Calculated properties

At the PBEsol level, chromium(III) nitride [I4/mmm] (shear strain of +3.6% between the [100] and [001] directions) shows a mean nearest-neighbor separation of 2.031 Å, a shortest center-to-vertex distance in the N coordination polyhedron of 2.031 Å and a longest N–X distance (X = first-shell neighbor) of 2.039 Å.

According to PBE, GeSiO$_{4}$ [P2$_{1}$] (remark: doubtful) has a mean nearest-neighbor separation of 1.658 Å.

According to PBEsol, ZnSe [R3m] (+1.5% biaxial strain in the (0001) plane, other dimensions held) has a mean nearest-neighbor separation of 2.459 Å, a shortest center-to-vertex distance in the Se coordination polyhedron of 2.456 Å and a longest Se–X distance (X = first-shell neighbor) of 2.470 Å.

At the PBEsol level, a freestanding sheet of Mo$_{2}$ZrS$_{6}$ (lattice parameters set to ZrSn$_{2}$S$_{6}$ values) shows a mean nearest-neighbor separation of 2.462 Å, a separation of the outermost nuclei along the surface normal of 3.093 Å and an average of the 6 shortest interatomic distances from the Mo site of 2.490 Å.

At the PBEsol level, a freestanding sheet of CuTe$_{2}$Br (lattice parameters set to CuTe$_{2}$Cl values) shows a mean nearest-neighbor separation of 2.469 Å, a separation of the outermost nuclei along the surface normal of 3.157 Å and an average of the 2 shortest interatomic distances from the Br site of 2.431 Å.

At the PBEsol level, Cr$_{2}$NF [R$\bar{3}$m] (lattice parameters set to Fe$_{2}$NF values) (remark: doubtful) shows a mean nearest-neighbor separation of 1.886 Å and an average of the 4 shortest interatomic distances from the Cr site of 1.906 Å.

At the r2SCAN level, Pt$_{2}$Co$_{3}$Si$_{10}$ [I4/mmm] (under biaxial strain of -1.5% in the (100) plane, other dimensions fixed) shows a mean nearest-neighbor separation of 2.298 Å, a shortest center-to-vertex distance in the Co coordination polyhedron of 2.260 Å and a longest Co–X distance (X = first-shell neighbor) of 2.309 Å.

At the PBE level, Pt$_{2}$PdTe$_{3}$ [Cmc2$_{1}$] (under biaxial strain of +2% in the (001) plane, other dimensions fixed) shows a mean nearest-neighbor separation of 2.826 Å, a shortest center-to-vertex distance in the Pd coordination polyhedron of 2.830 Å and a longest Pd–X distance (X = first-shell neighbor) of 2.973 Å.

At the PBE level, Ni$_{2}$Pt$_{3}$CoFe$_{2}$ [Pmm2] (shear strain of +6.75% between the [001] and [010] directions) shows a mean nearest-neighbor separation of 2.544 Å, a shortest center-to-vertex distance in the Fe coordination polyhedron of 2.529 Å and a longest Fe–X distance (X = first-shell neighbor) of 2.821 Å.

According to PBE, NbIr$_{2}$TiO$_{8}$ [Cmmm] (lattice parameters set to TiV$_{2}$NbO$_{8}$ values) has a mean nearest-neighbor separation of 1.972 Å and an average of the 6 shortest interatomic distances from the Ir site of 1.991 Å.

At the PBEsol level, SnGe$_{5}$N$_{8}$ [Pm] (shear strain of +3.6% between the [001] and [010] directions) shows a mean nearest-neighbor separation of 1.849 Å, a shortest center-to-vertex distance in the Ge coordination polyhedron of 1.804 Å and a longest Ge–X distance (X = first-shell neighbor) of 1.894 Å.

According to PBE, SnSi$_{7}$C$_{8}$ [R3m] (under biaxial strain of +1% in the (0001) plane, other dimensions fixed) has a mean nearest-neighbor separation of 1.909 Å, a shortest center-to-vertex distance in the Si coordination polyhedron of 1.860 Å and a longest Si–X distance (X = first-shell neighbor) of 1.944 Å.

At the LDA level, NiCu [R$\bar{3}$m] (lattice parameters set to PdNi values) shows a mean nearest-neighbor separation of 2.563 Å and an average of the 12 shortest interatomic distances from the Cu site of 2.596 Å.

According to PBEsol, a freestanding sheet of WSeTe (+1% equibiaxial in-plane strain) has a mean nearest-neighbor separation of 2.597 Å, a separation of the outermost nuclei along the surface normal of 3.462 Å, a shortest center-to-vertex distance in the Te coordination polyhedron of 2.704 Å and a longest Te–X distance (X = first-shell neighbor) of 2.704 Å.

At the PBE level, ZnS [P63mc] (+2.25% shear strain between [1-100] and [0001]) shows a mean nearest-neighbor separation of 2.352 Å, a shortest center-to-vertex distance in the S coordination polyhedron of 2.350 Å and a longest S–X distance (X = first-shell neighbor) of 2.363 Å.

According to PBE+D3(BJ), ScSb$_{3}$Se$_{4}$Te$_{2}$ [R3m] (uniaxially strained by +2% along [0001], zero transverse strain) has a mean nearest-neighbor separation of 2.855 Å, a shortest center-to-vertex distance in the Sc coordination polyhedron of 2.671 Å and a longest Sc–X distance (X = first-shell neighbor) of 2.851 Å.

According to PBEsol, Fe2Pt3Ni3 [P4mm] (+2% uniaxial strain along [001], other dimensions held) has a mean nearest-neighbor separation of 2.546 Å, a shortest center-to-vertex distance in the Fe coordination polyhedron of 2.482 Å and a longest Fe–X distance (X = first-shell neighbor) of 2.772 Å.

At the rev-vdW-DF2 level, MnCl2 [R-3m] (on the lattice of NiCl2) shows a mean nearest-neighbor separation of 2.472 Å and an average of the 6 shortest interatomic distances from the Mn site of 2.472 Å.

According to rev-vdW-DF2, a sheet of Ge4S3Se has a mean nearest-neighbor separation of 2.453 Å, a separation of the outermost nuclei along the surface normal of 7.815 Å, a lattice constant a of 3.748 Å, a b of 4.314 Å and a mean radius of the first coordination shell around the germanium site of 2.591 Å.

At the r2SCAN level, W3Ta5 [P2/m] (+4.5% shear strain between [001] and [010]) shows a mean nearest-neighbor separation of 2.741 Å, a shortest center-to-vertex distance in the Ta coordination polyhedron of 2.726 Å and a longest Ta–X distance (X = first-shell neighbor) of 3.325 Å.

According to PBE+D3(BJ), MoW$_{3}$S$_{8}$ [P$\bar{6}$m2] (shear strain of +0.75% between the [1$\bar{1}$00] and [0001] directions) has a mean nearest-neighbor separation of 2.405 Å, a shortest center-to-vertex distance in the W coordination polyhedron of 2.407 Å and a longest W–X distance (X = first-shell neighbor) of 2.408 Å.

According to PBEsol, Sn$_{8}$SSe$_{3}$Te$_{4}$ [C2/m] (lattice parameters set to Pb$_{8}$SSe$_{3}$Te$_{4}$ values) has a mean nearest-neighbor separation of 3.068 Å and an average of the 6 shortest interatomic distances from the Sn site of 3.125 Å.

According to PBEsol, a freestanding sheet of SnHfS$_{2}$Se$_{2}$ (+1.5% equibiaxial in-plane strain) has a mean nearest-neighbor separation of 2.599 Å, a separation of the outermost nuclei along the surface normal of 3.223 Å, a shortest center-to-vertex distance in the S coordination polyhedron of 2.555 Å and a longest S–X distance (X = first-shell neighbor) of 2.591 Å.

At the PBEsol level, a sheet of InSb3Se4Te2 shows a mean nearest-neighbor separation of 2.819 Å, a separation of the outermost nuclei along the surface normal of 7.058 Å, a lattice constant a of 4.078 Å, a b of 7.029 Å and an average of the 6 shortest interatomic distances from the In site of 2.901 Å.